At the hybrid DFT (HSE06) level, SrZn7O8 (space group Cm) shows a calculated band gap with spin-orbit coupling of 2.68 eV, a density of 5.44 g/cm³ and an energy above competing phases of 71 meV/atom.
Experiment gives ZnAl2S4 (Fd-3m) a band gap of 3.42 eV (spinel). According to hybrid DFT (HSE06), ZnAl2S4 (space group Fd-3m) has a calculated band gap of 3.44 eV.
At the RPBE level, CaCu4Sn2(100) (space group I4/mcm) shows an adsorption energy of O by RPBE of -0.10 eV, an adsorption energy of CO by RPBE of -0.51 eV and an adsorption energy of O less that of CO by RPBE of 0.41 eV.
At the rev-vdW-DF2 level, NbSb7F40 (space group P-1) shows a net moment of 0.00 μB/atom.
At the r2SCAN, against HSE06's band edges level, Ag incorporated on the Zn sublattice (AgZn) in ordered Mg0.125Zn0.875O (space group P3m1) shows a defect's acceptor level, above the valence-band top of 1.57 eV and a defect's deepest level, from the nearer band edge of 1.25 eV.
According to DFT (r2SCAN), Gd2Hg(102) (space group I4/mmm) has a surface energy of 1.02 J/m2.
According to r2SCAN+rVV10, Zn5Se4S (space group R3m) has a flatness of the equilibrium shape of 1, a mean surface energy of the equilibrium shape of 0.57 J/m² and a sphericity of the equilibrium shape of 0.905.
According to DFT (r2SCAN), Zr2AgCd(001) (space group P4mm) has a surface energy of 1.03 J/m2.
According to r2SCAN+U, a neutral O vacancy in MnB2O4 (space group Pbcn) has a change of the net moment by a vacancy of 0.00 μB.
According to DFT (r2SCAN), PbZr4S8 (space group R-3m) has a density of 4.21 g/cm³, an energy above competing phases of 23 meV/atom, a cohesive energy of 5.42 eV/atom and a states at Fermi level of 0.41 per eV per atom.
According to G0W0 from r2SCAN, wadeite-type K2TiSi3O9 has a calculated least direct gap by G0W0 with spin-orbit coupling of 6.48 eV and a calculated excess of the least direct gap over the band gap by G0W0 with spin-orbit coupling of 0.02 eV.
At the DFT (PBEsol) level, PrNb2Ir2 (space group I4/mmm) (compare: mixture) (remark: 4f levels left out) shows a volume in PBEsol of 20.55 Å³ per atom and a formation energy in PBEsol of -0.483 eV per atom.